Relaxed structures from a DFT study of Be on Si's site next to S on C's site in SiC (P63mc)

They can include metastable forms and reference structures, such as a clean host or a free molecule. Learned potentials proposed many of the starting structures, and made any amorphous part.

A periodic cell (BeC199SSi199, charge +1, net moment 1 μB), relaxed in HSE06:
400
Lattice="15.3638 0 0 -7.6819 13.3055 0 0 0 20.1123" pbc="T T T"
Si 9.219 0.003 -0.002
Si 7.686 2.661 -0.001
Si 10.753 2.662 -0.001
Si 6.161 5.313 0.022
Si 9.22 5.324 0
Si -4.61 7.985 -0.002
Si -1.538 7.986 -0.002
Si 7.684 7.979 -0.001
Si -3.073 10.647 -0.001
C 4.616 2.547 1.847
C 9.22 0.001 1.886
C 12.291 -0.001 1.885
C 1.513 2.634 1.882
C 7.693 2.663 1.885
C 10.757 2.662 1.885
C 13.822 2.659 1.886
C -0.027 5.325 1.883
S 3.157 5.253 1.885
C 6.182 5.31 1.878
C 9.234 5.323 1.884
C 12.284 5.326 1.883
C -4.608 7.987 1.885
C -1.536 7.985 1.886
C 1.522 8.001 1.882
C 4.626 8.002 1.881
C 7.682 7.982 1.885
C -6.144 10.644 1.884
C -3.074 10.648 1.885
C 3.074 10.647 1.886
C 6.152 10.649 1.882
C -0.008 10.652 1.882
C -4.612 13.304 1.885
C -1.535 13.302 1.883
C 7.676 13.294 1.883
Si -0.026 1.743 2.519
Si 3.064 1.777 2.541
Si 6.172 1.78 2.531
Si 9.223 1.776 2.517
Si 12.284 1.771 2.516
Si -1.573 4.432 2.519
Si 7.689 4.446 2.512
Si 10.753 4.436 2.516
Si -3.077 7.099 2.517
Si -0.012 7.102 2.53
Si 6.154 7.064 2.523
Si 9.221 7.094 2.515
Si -4.609 9.758 2.516
Si -1.541 9.762 2.518
Si 1.524 9.789 2.52
Si 4.625 9.783 2.517
Si 7.683 9.754 2.518
Si -6.151 12.414 2.521
Si -3.072 12.422 2.52
Si 0.005 12.426 2.52
Si 3.073 12.424 2.517
Si 6.142 12.416 2.517
Si 1.338 4.32 2.599
Si 3.078 7.315 2.596
Be 4.887 4.414 2.688
C -0.004 1.769 4.409
C 3.07 1.776 4.418
C 6.15 1.774 4.412
C 9.22 1.773 4.407
C 12.29 1.773 4.407
C -1.541 4.435 4.409
C 1.516 4.426 4.432
C 4.621 4.424 4.431
C 7.688 4.435 4.407
C 10.755 4.435 4.407
C -3.074 7.097 4.407
C -0.001 7.096 4.415
C 3.071 7.111 4.429
C 6.145 7.091 4.411
C 9.219 7.096 4.406
C -4.609 9.758 4.407
C -1.537 9.759 4.408
C 1.534 9.76 4.408
C 4.611 9.758 4.407
C 7.681 9.756 4.407
C -6.147 12.418 4.409
C -3.073 12.421 4.408
C 0 12.42 4.408
C 3.072 12.418 4.407
C 6.144 12.417 4.407
Si 6.146 0.002 5.034
Si 9.219 0.002 5.031
Si 12.29 -0.001 5.031
Si 4.615 2.675 5.034
Si 7.686 2.665 5.032
Si 10.754 2.662 5.031
Si 13.822 2.658 5.034
Si 3.099 5.301 5.022
Si 6.141 5.306 5.032
Si 9.217 5.321 5.03
Si 12.284 5.324 5.033
Si -1.544 7.987 5.034
Si 4.627 7.988 5.047
Si 7.683 7.979 5.03
Si 10.752 7.984 5.03
Si -3.075 10.646 5.031
Si -0.004 10.649 5.034
Si 3.074 10.647 5.033
Si 6.149 10.645 5.033
Si 9.218 10.642 5.031
Si -4.609 13.303 5.035
Si 7.68 13.299 5.035
Si 1.532 2.642 5.053
Si -0.018 5.328 5.053
Si 1.524 7.992 5.051
C 6.145 -0.001 6.917
C 9.218 0 6.915
C 12.291 -0.001 6.915
C 15.363 -0.001 6.917
C -1.538 2.661 6.916
C 1.534 2.658 6.925
C 4.609 2.653 6.922
C 7.683 2.661 6.916
C 10.755 2.661 6.915
C -3.074 5.323 6.916
C -0.005 5.323 6.925
C 3.068 5.323 6.91
C 6.151 5.323 6.922
C 9.22 5.323 6.916
C -4.609 7.984 6.915
C -1.538 7.984 6.917
C 1.534 7.985 6.924
C 4.61 7.984 6.922
C 7.683 7.983 6.915
C -6.146 10.644 6.915
C -3.073 10.645 6.915
C -0.001 10.645 6.916
C 3.073 10.644 6.915
C 6.145 10.643 6.916
C -4.61 13.304 6.918
Si 4.609 0.885 7.549
Si 7.682 0.888 7.545
Si 10.754 0.887 7.544
Si 13.826 0.886 7.546
Si 3.076 3.546 7.545
Si 6.146 3.547 7.546
Si 9.218 3.549 7.545
Si 12.289 3.548 7.545
Si 1.536 6.208 7.548
Si 4.612 6.205 7.544
Si 7.684 6.209 7.547
Si 10.753 6.21 7.545
Si -3.075 8.871 7.546
Si -0.004 8.873 7.55
Si 3.074 8.872 7.549
Si 6.149 8.87 7.548
Si 9.218 8.87 7.545
Si -4.61 11.53 7.546
Si -1.538 11.532 7.546
Si 1.536 11.533 7.545
Si 4.61 11.532 7.545
Si 7.682 11.53 7.546
Si 1.536 0.882 7.55
Si -0.004 3.546 7.551
Si -1.542 6.212 7.551
C 1.536 0.886 9.438
C 4.609 0.884 9.438
C 7.682 0.887 9.435
C 10.755 0.887 9.435
C 13.827 0.887 9.435
C -0.001 3.548 9.438
C 3.072 3.548 9.435
C 6.146 3.547 9.437
C 9.219 3.549 9.435
C 12.291 3.549 9.435
C -1.538 6.21 9.438
C 1.536 6.209 9.437
C 4.608 6.209 9.434
C 7.684 6.21 9.438
C 10.755 6.21 9.435
C -3.074 8.871 9.435
C -0.001 8.871 9.438
C 3.072 8.871 9.436
C 6.146 8.87 9.437
C 9.218 8.87 9.435
C -4.61 11.531 9.436
C -1.537 11.531 9.435
C 1.536 11.531 9.435
C 4.609 11.531 9.435
C 7.682 11.531 9.435
Si 6.146 -0.001 10.057
Si 9.218 0 10.056
Si 12.29 0 10.056
Si 15.363 -0.001 10.057
Si 1.536 2.661 10.056
Si 4.61 2.66 10.055
Si 7.682 2.661 10.055
Si 10.754 2.661 10.056
Si 13.826 2.661 10.056
Si -0.001 5.323 10.057
Si 3.073 5.322 10.056
Si 6.147 5.322 10.054
Si 9.219 5.323 10.056
Si 12.289 5.323 10.057
Si -4.61 7.984 10.056
Si -1.538 7.985 10.058
Si 1.536 7.984 10.057
Si 4.609 7.983 10.055
Si 7.683 7.983 10.057
Si -6.146 10.644 10.056
Si -3.073 10.644 10.057
Si -0.001 10.646 10.057
Si 3.073 10.645 10.056
Si 6.146 10.644 10.056
Si -4.609 13.304 10.058
C -0.001 -0.001 11.941
C 3.072 -0.001 11.942
C 6.146 -0.001 11.942
C 9.218 0 11.941
C 12.291 0 11.941
C -1.538 2.661 11.941
C 1.536 2.661 11.941
C 4.609 2.661 11.941
C 7.683 2.661 11.94
C 10.755 2.661 11.941
C -3.074 5.323 11.942
C -0.001 5.323 11.942
C 3.072 5.323 11.941
C 6.146 5.323 11.94
C 9.219 5.323 11.941
C -4.609 7.984 11.942
C -1.537 7.984 11.943
C 1.536 7.984 11.942
C 4.609 7.984 11.941
C 7.683 7.984 11.942
C -6.146 10.644 11.942
C -3.073 10.645 11.942
C -0.001 10.645 11.942
C 3.073 10.645 11.941
C 6.146 10.645 11.941
Si -0.002 1.773 12.566
Si 3.073 1.773 12.566
Si 6.147 1.774 12.566
Si 9.219 1.774 12.568
Si 12.29 1.774 12.569
Si -1.538 4.435 12.567
Si 1.536 4.435 12.566
Si 4.61 4.435 12.565
Si 7.683 4.435 12.566
Si 10.754 4.435 12.569
Si -3.074 7.097 12.569
Si -0.001 7.097 12.567
Si 3.073 7.097 12.566
Si 6.147 7.097 12.566
Si 9.219 7.096 12.569
Si -4.609 9.758 12.57
Si -1.537 9.758 12.569
Si 1.536 9.76 12.567
Si 4.609 9.759 12.566
Si 7.682 9.758 12.569
Si -6.146 12.418 12.569
Si -3.073 12.418 12.569
Si 0 12.419 12.569
Si 3.073 12.419 12.569
Si 6.145 12.419 12.569
C -0.003 1.773 14.458
C 3.073 1.774 14.458
C 6.148 1.774 14.457
C 9.219 1.774 14.461
C 12.29 1.774 14.461
C -1.539 4.434 14.459
C 1.536 4.435 14.46
C 4.61 4.436 14.459
C 7.685 4.434 14.457
C 10.755 4.435 14.461
C -3.073 7.097 14.462
C -0.001 7.097 14.459
C 3.073 7.098 14.46
C 6.147 7.098 14.458
C 9.219 7.097 14.461
C -4.609 9.758 14.462
C -1.536 9.758 14.462
C 1.536 9.761 14.459
C 4.609 9.761 14.458
C 7.682 9.758 14.461
C -6.146 12.419 14.461
C -3.072 12.419 14.462
C 0.001 12.419 14.461
C 3.073 12.42 14.461
C 6.145 12.419 14.461
Si 3.072 -0.001 15.078
Si 6.147 0 15.078
Si 9.219 0.001 15.081
Si 12.291 0.001 15.081
Si 15.363 -0.001 15.079
Si 1.533 2.658 15.069
Si 4.613 2.659 15.069
Si 7.684 2.661 15.078
Si 10.755 2.661 15.081
Si 13.825 2.66 15.078
Si -3.074 5.323 15.08
Si -0.005 5.322 15.071
Si 3.073 5.323 15.071
Si 6.151 5.322 15.07
Si 9.22 5.323 15.08
Si -4.609 7.984 15.081
Si -1.538 7.985 15.079
Si 1.535 7.988 15.071
Si 4.611 7.988 15.071
Si 7.683 7.985 15.079
Si -6.145 10.645 15.081
Si -3.073 10.645 15.081
Si 0 10.646 15.08
Si 3.073 10.647 15.078
Si 6.146 10.646 15.079
C 3.072 0 16.966
C 6.148 0 16.966
C 9.219 0.001 16.968
C 12.291 0.001 16.969
C 15.362 0 16.968
C 1.529 2.656 16.957
C 4.616 2.657 16.956
C 7.684 2.661 16.965
C 10.755 2.661 16.968
C 13.826 2.661 16.967
C -3.074 5.323 16.968
C -0.007 5.321 16.959
C 3.074 5.323 16.972
C 6.154 5.321 16.956
C 9.221 5.322 16.966
C -4.609 7.985 16.969
C -1.537 7.985 16.968
C 1.535 7.992 16.959
C 4.611 7.991 16.958
C 7.683 7.985 16.966
C -6.145 10.645 16.969
C -3.073 10.646 16.969
C 0 10.647 16.968
C 3.073 10.647 16.967
C 6.146 10.646 16.968
Si 1.534 0.882 17.591
Si 4.611 0.883 17.586
Si 7.684 0.888 17.595
Si 10.755 0.888 17.596
Si 13.826 0.886 17.595
Si -0.004 3.547 17.586
Si 3.072 3.525 17.554
Si 6.151 3.549 17.589
Si 9.22 3.55 17.596
Si 12.289 3.549 17.595
Si -1.542 6.212 17.592
Si 1.517 6.221 17.557
Si 4.633 6.221 17.56
Si 7.688 6.211 17.594
Si 10.754 6.211 17.595
Si -3.074 8.872 17.596
Si -0.004 8.875 17.592
Si 3.074 8.875 17.587
Si 6.15 8.874 17.592
Si 9.219 8.871 17.596
Si -4.609 11.531 17.595
Si -1.537 11.533 17.594
Si 1.536 11.534 17.595
Si 4.61 11.533 17.595
Si 7.683 11.531 17.594
C 1.535 0.886 19.487
C 4.609 0.883 19.481
C 7.683 0.888 19.488
C 10.755 0.888 19.49
C 13.827 0.887 19.489
C -0.003 3.548 19.485
C 3.069 3.525 19.453
C 6.15 3.55 19.481
C 9.219 3.55 19.489
C 12.29 3.55 19.489
C -1.537 6.211 19.488
C 1.516 6.221 19.461
C 4.633 6.221 19.458
C 7.684 6.21 19.483
C 10.756 6.212 19.487
C -3.072 8.873 19.49
C -0.001 8.873 19.489
C 3.073 8.873 19.485
C 6.147 8.871 19.488
C 9.218 8.872 19.489
C -4.609 11.534 19.49
C -1.537 11.534 19.488
C 1.537 11.533 19.489
C 4.61 11.532 19.489
C 7.683 11.531 19.487
Si 3.077 5.323 19.823
Si 3.073 0.002 20.11
Si 6.148 0.003 20.109
Si 12.289 0.001 20.11
Si 1.523 2.653 20.097
Si 4.625 2.665 20.095
Si 13.82 2.658 20.108
Si -0.013 5.316 20.098
Si 12.286 5.323 20.108
Si 1.537 7.998 20.097
Si 4.611 7.995 20.099
Si -6.146 10.644 20.11
Si 6.147 10.646 20.107
Si -0.001 10.651 20.107
Si 3.073 10.651 20.108
Si 7.678 13.301 20.107

A periodic cell (BeC199SSi199), relaxed in HSE06:
400
Lattice="15.3638 0 0 -7.6819 13.3055 0 0 0 20.1123" pbc="T T T"
Si 10.755 2.661 -0.002
Si -3.074 5.323 -0.001
Si 9.219 5.323 -0.001
Si -4.609 7.982 -0.002
Si 1.536 7.984 -0.001
Si 4.609 7.984 -0.001
Si 7.682 7.982 -0.002
Si 3.073 10.644 -0.001
C 6.152 0.001 1.875
C 9.219 0 1.884
C 12.29 0 1.884
C 15.357 0.001 1.875
C -1.538 2.662 1.883
C 1.531 2.666 1.875
C 4.614 2.666 1.875
C 7.683 2.662 1.883
C 10.754 2.661 1.885
C -3.073 5.322 1.885
C -0.001 5.323 1.884
C 3.073 5.323 1.884
C 6.146 5.323 1.884
C 9.219 5.322 1.885
C -4.609 7.983 1.884
C -1.537 7.981 1.883
C 1.536 7.983 1.885
C 4.609 7.983 1.885
C 7.682 7.981 1.883
C -3.071 10.636 1.874
C 0.001 10.644 1.883
C 3.073 10.644 1.885
C 6.145 10.644 1.883
C 9.217 10.636 1.875
C -4.609 13.304 1.889
Si -0.004 1.774 2.506
Si 3.073 1.794 2.478
Si 6.149 1.774 2.506
Si 9.219 1.774 2.513
Si 12.29 1.774 2.513
Si -1.538 4.436 2.513
Si 1.534 4.44 2.51
Si 4.611 4.44 2.51
Si 7.683 4.436 2.513
Si 10.755 4.436 2.514
Si -3.073 7.097 2.516
Si -0.001 7.098 2.513
Si 3.073 7.098 2.514
Si 6.146 7.098 2.513
Si 9.219 7.097 2.516
Si -4.609 9.755 2.519
Si -1.535 9.754 2.516
Si 1.536 9.757 2.515
Si 4.609 9.757 2.515
Si 7.68 9.754 2.516
Si -6.166 12.403 2.484
Si -3.053 12.403 2.484
Si 0.004 12.415 2.511
Si 3.073 12.417 2.512
Si 6.141 12.415 2.511
C -0.003 1.775 4.401
C 3.073 1.796 4.378
C 6.148 1.775 4.401
C 9.219 1.773 4.405
C 12.29 1.773 4.406
C -1.537 4.435 4.406
C 1.536 4.436 4.405
C 4.609 4.436 4.405
C 7.682 4.435 4.406
C 10.754 4.435 4.406
C -3.073 7.096 4.405
C 0.001 7.096 4.404
C 3.073 7.095 4.406
C 6.144 7.096 4.404
C 9.218 7.096 4.405
C -4.609 9.757 4.404
C -1.536 9.757 4.4
C 1.536 9.757 4.406
C 4.609 9.757 4.406
C 7.681 9.757 4.4
C -6.167 12.405 4.377
C -3.052 12.405 4.377
C 0.001 12.417 4.405
C 3.073 12.417 4.404
C 6.144 12.417 4.405
Si -4.609 13.3 4.759
Si 6.155 0.003 5.019
Si 15.354 0.003 5.019
Si 1.524 2.667 5.017
Si 4.621 2.667 5.017
Si 7.687 2.664 5.026
Si 10.754 2.663 5.028
Si 13.822 2.664 5.026
Si -3.074 5.326 5.029
Si -0.003 5.327 5.026
Si 3.073 5.324 5.027
Si 6.148 5.327 5.026
Si 9.219 5.326 5.029
Si -4.609 7.986 5.034
Si -1.537 7.985 5.031
Si 1.535 7.984 5.028
Si 4.61 7.984 5.028
Si 7.682 7.985 5.031
Si -0.004 10.64 5.032
Si 3.073 10.642 5.029
Si 6.149 10.64 5.032
Si 1.539 13.304 5.025
Si 4.606 13.304 5.025
Si -3.078 10.626 5.069
Si 9.223 10.626 5.069
C 1.524 2.684 6.912
C 4.621 2.684 6.912
C 7.686 2.662 6.915
C 10.754 2.66 6.914
C 13.823 2.662 6.915
C -3.074 5.322 6.914
C -0.002 5.329 6.912
C 3.073 5.321 6.915
C 6.147 5.329 6.912
C 9.219 5.322 6.914
C -4.609 7.981 6.914
C -1.531 7.972 6.914
C 1.537 7.983 6.913
C 4.608 7.984 6.913
C 7.676 7.972 6.914
C -3.054 10.62 6.916
C 0.004 10.648 6.916
C 3.073 10.644 6.914
C 6.141 10.648 6.916
C 9.2 10.619 6.916
S -4.609 13.2 6.924
C -1.506 13.303 6.911
C 1.547 13.302 6.911
C 4.598 13.302 6.911
C 7.651 13.303 6.911
Si 7.713 0.885 7.545
Si 10.754 0.887 7.544
Si 13.796 0.885 7.545
Si -0.02 3.575 7.546
Si 6.165 3.575 7.546
Si 9.223 3.553 7.544
Si 12.286 3.553 7.544
Si -1.54 6.215 7.543
Si 1.535 6.214 7.544
Si 4.61 6.214 7.544
Si 7.685 6.215 7.543
Si 10.755 6.218 7.542
Si -3.068 8.886 7.535
Si -0.004 8.871 7.541
Si 3.073 8.871 7.542
Si 6.149 8.871 7.541
Si 9.213 8.886 7.535
Si -1.565 11.502 7.547
Si 1.536 11.526 7.544
Si 4.609 11.526 7.544
Si 7.71 11.502 7.547
Si 1.347 0.989 7.621
Si 4.798 0.989 7.621
Si 3.073 3.558 7.557
Be -4.609 11.218 7.655
C 7.686 0.887 9.436
C 10.755 0.887 9.435
C 13.823 0.887 9.436
C 3.073 3.548 9.443
C 9.219 3.549 9.435
C 12.29 3.549 9.435
C -0.002 3.552 9.437
C 6.147 3.552 9.437
C -1.537 6.21 9.435
C 1.536 6.21 9.435
C 4.609 6.21 9.435
C 7.682 6.21 9.435
C 10.755 6.209 9.434
C -3.071 8.869 9.434
C 0 8.87 9.434
C 3.073 8.87 9.435
C 6.145 8.87 9.434
C 9.216 8.869 9.434
C -1.537 11.531 9.44
C 1.537 11.531 9.436
C 4.609 11.531 9.436
C 7.682 11.531 9.44
C 1.522 0.898 9.458
C 4.624 0.898 9.458
C -4.609 11.517 9.463
Si -4.609 7.99 10.049
Si -4.609 13.261 10.045
Si 1.533 2.674 10.077
Si 4.612 2.674 10.077
Si 7.686 2.662 10.059
Si 10.755 2.662 10.057
Si 13.823 2.662 10.059
Si -3.075 5.326 10.056
Si -0.003 5.329 10.059
Si 3.073 5.329 10.06
Si 6.149 5.329 10.059
Si 9.22 5.326 10.056
Si -1.542 7.988 10.054
Si 1.534 7.987 10.056
Si 4.611 7.987 10.056
Si 7.687 7.988 10.054
Si -0.004 10.644 10.056
Si 3.073 10.644 10.056
Si 6.15 10.644 10.056
Si -6.123 10.652 10.05
Si -3.096 10.652 10.05
Si -1.522 13.292 10.071
Si 1.54 13.302 10.059
Si 4.605 13.302 10.059
Si 7.667 13.292 10.071
C 3.073 0.007 11.939
C 6.148 0 11.95
C 9.219 0 11.944
C 12.29 0 11.944
C 15.361 0 11.95
C -1.537 2.662 11.943
C 7.682 2.662 11.943
C 10.755 2.661 11.942
C -3.073 5.323 11.942
C 0 5.323 11.944
C 3.073 5.324 11.945
C 6.145 5.323 11.944
C 9.218 5.323 11.942
C -4.609 7.984 11.941
C -1.535 7.983 11.943
C 1.536 7.983 11.942
C 4.609 7.983 11.942
C 7.681 7.983 11.943
C 0.001 10.643 11.944
C 3.073 10.644 11.943
C 6.144 10.643 11.944
C 1.535 2.665 11.953
C 4.61 2.665 11.953
C -3.066 10.64 11.95
C 9.211 10.64 11.95
Si -0.002 1.774 12.575
Si 3.073 1.772 12.574
Si 6.148 1.774 12.575
Si 9.219 1.774 12.571
Si 12.29 1.774 12.571
Si -1.538 4.437 12.571
Si 1.535 4.44 12.576
Si 4.61 4.44 12.576
Si 7.683 4.437 12.571
Si 10.755 4.437 12.57
Si -3.074 7.099 12.569
Si -0.002 7.099 12.571
Si 3.073 7.099 12.571
Si 6.147 7.099 12.571
Si 9.219 7.099 12.569
Si -4.609 9.76 12.568
Si -1.538 9.757 12.573
Si 1.536 9.758 12.571
Si 4.609 9.758 12.571
Si 7.683 9.757 12.573
Si -6.143 12.413 12.569
Si -3.075 12.413 12.569
Si 0.002 12.415 12.574
Si 3.073 12.417 12.572
Si 6.144 12.415 12.574
C -0.001 1.775 14.465
C 3.073 1.775 14.465
C 6.146 1.775 14.465
C 9.218 1.774 14.463
C 12.291 1.774 14.463
C -1.537 4.436 14.463
C 1.536 4.437 14.466
C 4.609 4.437 14.466
C 7.682 4.436 14.463
C 10.754 4.435 14.462
C -3.073 7.096 14.462
C 0 7.096 14.463
C 3.073 7.097 14.463
C 6.145 7.096 14.463
C 9.218 7.096 14.462
C -4.609 9.756 14.464
C -1.534 9.756 14.466
C 1.537 9.757 14.463
C 4.608 9.757 14.463
C 7.679 9.756 14.466
C -6.145 12.419 14.463
C -3.073 12.419 14.463
C 0.001 12.418 14.465
C 3.073 12.418 14.463
C 6.145 12.418 14.465
Si 0 -0.001 15.083
Si 3.073 -0.001 15.083
Si 6.145 -0.001 15.083
Si 9.218 0 15.084
Si 12.291 0 15.084
Si -1.537 2.662 15.083
Si 1.536 2.662 15.084
Si 4.609 2.662 15.084
Si 7.683 2.662 15.083
Si 10.754 2.662 15.083
Si -3.073 5.323 15.082
Si -0.001 5.324 15.084
Si 3.073 5.324 15.085
Si 6.146 5.324 15.084
Si 9.218 5.323 15.082
Si -4.609 7.984 15.081
Si -1.536 7.983 15.083
Si 1.536 7.984 15.084
Si 4.609 7.984 15.084
Si 7.682 7.983 15.083
Si -6.146 10.643 15.081
Si -3.073 10.643 15.081
Si 0 10.643 15.084
Si 3.073 10.644 15.084
Si 6.145 10.643 15.084
C -0.001 0 16.969
C 3.073 0 16.969
C 6.146 0 16.969
C 9.219 0 16.969
C 12.29 0 16.969
C -1.537 2.661 16.969
C 1.536 2.661 16.97
C 4.609 2.661 16.97
C 7.683 2.661 16.969
C 10.754 2.661 16.969
C -3.073 5.322 16.969
C -0.001 5.323 16.97
C 3.073 5.323 16.971
C 6.146 5.323 16.97
C 9.218 5.322 16.969
C -4.609 7.982 16.968
C -1.536 7.982 16.97
C 1.536 7.983 16.97
C 4.609 7.983 16.97
C 7.681 7.982 16.97
C -6.146 10.644 16.969
C -3.073 10.644 16.969
C 0.001 10.644 16.97
C 3.073 10.644 16.97
C 6.144 10.644 16.97
Si 1.536 0.886 17.595
Si 4.609 0.886 17.595
Si 7.683 0.887 17.595
Si 10.755 0.887 17.597
Si 13.826 0.887 17.595
Si -0.002 3.549 17.596
Si 3.073 3.549 17.596
Si 6.147 3.549 17.596
Si 9.219 3.549 17.597
Si 12.29 3.549 17.597
Si -1.537 6.209 17.598
Si 1.536 6.21 17.598
Si 4.609 6.21 17.598
Si 7.682 6.209 17.598
Si 10.754 6.209 17.597
Si -3.073 8.869 17.595
Si 0 8.87 17.598
Si 3.073 8.87 17.598
Si 6.146 8.87 17.598
Si 9.218 8.869 17.595
Si -4.609 11.53 17.595
Si -1.536 11.53 17.596
Si 1.537 11.531 17.598
Si 4.609 11.531 17.598
Si 7.681 11.53 17.596
C 1.536 0.887 19.489
C 4.609 0.887 19.489
C 7.684 0.888 19.487
C 10.755 0.887 19.49
C 13.825 0.888 19.487
C -0.003 3.549 19.487
C 3.073 3.549 19.488
C 6.148 3.549 19.487
C 9.219 3.548 19.489
C 12.29 3.548 19.489
C -1.537 6.209 19.489
C 1.536 6.209 19.49
C 4.609 6.209 19.49
C 7.682 6.209 19.489
C 10.755 6.209 19.49
C -3.073 8.867 19.486
C 0 8.87 19.49
C 3.073 8.87 19.49
C 6.145 8.87 19.49
C 9.218 8.867 19.486
C -4.609 11.53 19.488
C -1.536 11.531 19.487
C 1.537 11.531 19.49
C 4.609 11.531 19.49
C 7.681 11.531 19.487
Si 6.149 0 20.102
Si 9.219 0 20.109
Si 12.29 0 20.11
Si 15.36 0 20.102
Si 1.533 2.663 20.101
Si 4.612 2.663 20.101
Si 7.684 2.662 20.108
Si 13.825 2.662 20.108
Si -0.001 5.323 20.11
Si 3.073 5.323 20.109
Si 6.146 5.323 20.11
Si -1.537 7.982 20.11
Si -3.072 10.639 20.104
Si 0.001 10.644 20.11
Si 6.145 10.644 20.11
Si 9.217 10.639 20.104
Si -4.609 13.304 20.104
